SnPtI$_{6}$ (#148), (02$\bar{2}$1)-oriented surface; r²SCAN+rVV10 (remark: perhaps lowered by a distortion); surface energy per unit area 0.28 J m-2